Computed values

mBEEF predicts that Hg3BeTe3S (space group Pm, No. 6) has a mixing enthalpy with respect to Amm2 BeHg3Te4 and Amm2 BeHg3S4 of 21.96 meV per atom.